r2SCAN+rVV10 gives the reaction SnCl4(g) + H* → SnCl3* + HCl(g) (exchange with a surface group; the two bonds swap partners) at a surface Sn atom next to Ge on H-passivated Ge(001)-(2×1) (2.56 nm² cell) (remark: not checked against measurements) a pre-reaction adsorption energy, negative when bound of -0.44 eV, a reaction energy ΔE, separated reactants → separated products of -0.67 eV, a reaction energy ΔE, separated reactants → adsorbed products (before desorption) of -0.86 eV and a desorption energy of the gaseous product of 0.19 eV.
r²SCAN predicts that interstitial O near the interface of amorphous Hf0.5Zr0.5O2 on amorphous SiO2 (5.8 Å into the amorphous Hf0.5Zr0.5O2 from interface 2, bonded to 2 O at charge +2, bonded to 1 Hf + 2 Zr at charge -2) (remark: one site in one model; a metastable level in HSE06; its depth differs with its charge; the same calculation in HSE06 missed its lab check) has a 0/-1 CTL referenced to the VBM of amorphous Hf₀.₅Zr₀.₅O₂ of 1.46 eV.
r²SCAN gives an As vacancy with added H near the interface of pseudomorphic In0.5Ga0.5As on InP(001) (0.8 Å into the In0.5Ga0.5As from interface 1) (remark: one site in one model; not checked against measurements) a binding energy with respect to free atomic hydrogen for a Fermi level at the In₀.₅Ga₀.₅As conduction-band edge (positive means favourable) of 2.60 eV.
rev-vdW-DF2 gives the band of the Si-O stretch of OH bonded to Si (mixed with the bend of OH bonded to Si; one mode per cell) at the reacting site after the step O-Hf(OMe)3* → O-HfH(OMe)2* + H2C=O (earlier: Hf(OMe)4 monomer binds at O-H and loses OMe as MeOH) on α-cristobalite SiO₂(101) surface with 4.9 single silanol groups per nm² (1.6 nm² cell) (remark: such values missed their lab check in r2SCAN+rVV10; the product may have lower forms) a harmonic normal-mode frequency of 904 cm^-1.
r2SCAN with HSE06 band edges predicts that Be-site Ca in wurtzite beryllium monoxide (in the growth that favours it most, with chemical potentials relative to the elements of -5.31 eV for Ca and -4.85 eV for Be) (remark: not converged with the cell's size; not checked against measurements) has an E_f(q = 0, EF = E_VBM) of 3.85 eV, an E_f(q = -1, EF = E_VBM) of 13.19 eV, an E_f(q = -2, EF = E_VBM) of 21.95 eV and a formation energy with the Fermi level at midgap of 3.85 eV.
RPBE ΔSCF on r2SCAN+rVV10 geometries gives a surface Ta atom (bonded to 5 N, and to O of the adsorbate; 0.6 Å below the adsorbate-free surface's top heavy atom; one of 4 alike) beside intact adsorbed dicobalt hexacarbonyl tert-butylacetylene on bare cubic TaN(100), distorted (coverage 0.65 per nm²) (remark: its lab check passed, but had no case like this; the thin slab distorts; the surface is metastable, as it has a lower form; a lower magnetic state wasn't used; partly dissociated, with a bond stretched by over 18%; the slab is probably too thin, so it may be 0.4 eV off) a tantalum 4f7/2 core-electron binding energy shift (ΔCEBE) from the same level in the substrate of 0.00 eV.
r²SCAN predicts that O-site N in anatase titanium(IV) oxide (I4₁/amd) (net spin 1 μB at charge +2 and 0 μB at charge +1, in a metastable form at charge +1) (remark: one charge is never the lowest (negative U); it has rearranged away from the named sites; a lower electronic state was found; such values missed their lab check) has a relaxation energy in charge state +2, from the equilibrium geometry of charge state +1 of 1.20 eV and a relaxation energy in charge state +1, from the equilibrium geometry of charge state +2 of 1.04 eV.
DD-PBE0 on HSE06 geometries predicts that a vacancy of Zr in ZrSiO4 (I41/amd) (charge -1, spin 1/2, about C1 symmetry, nucleus: O with 1 Si at 1.63 Å and 2 Zr at 2.13 to 2.34 Å, 2.76 Å from the atom with the most spin) (remark: this charge is never the stable one; the state is in doubt; the sign means little, as η is near 1) has a ¹⁷O nuclear quadrupole coupling e²Qq/h of 2.81 MHz.